crystal  space group  case  method  result
K2Na2NbW3O12  Pmm2  neutral O vacancy defect (Vac_{O})  r²SCAN  total magnetic moment difference (cell with one vacancy minus perfect cell) 1.15 μ_B
C11b FeAl2  -  double counting: fixed, kelvin: 600, wavelength: 633  r2SCAN+DMFT at 600 K with a fixed double counting  band gap in the paramagnetic state (DMFT optics) 0.0 eV
AgGaTe2  P-4m2  -  r2SCAN+rVV10  G 16 GPa; Young's modulus 44 GPa
MnFe6Al5  Cmmm  -  r²SCAN  surface energy γ of the lowest-energy face in its most stable termination 1.49 J/m^2; work function of the most stable termination of the lowest-energy surface 4.12 eV
BaNb8O14  Pbam  -  r²SCAN  incompressibility 192 GPa
Zr3Sn4Sb2  C2  -  r²SCAN  smallest principal plasma frequency 3.55 eV; maximum plasma frequency over all directions 3.76 eV; plasma energy along the a direction 3.75 eV; plasma frequency along the b axis 3.55 eV; plasma frequency ω_p along c 3.70 eV; √⟨v_F²⟩ 6.05 10⁵ m/s
ZnNi2WO6  R3  neutral O vacancy defect (Vac_{O})  r²SCAN  total magnetic moment difference (cell with one vacancy minus perfect cell) 0.00 μ_B
ZrAl4C4  P-3m1  dilute Si impurity  r²SCAN  C-site substitutional solution enthalpy of Si 1.86 eV; C-site substitutional solution enthalpy of Si at solute saturation 2.46 eV; relaxation volume of Si on the C site 14.9 Å3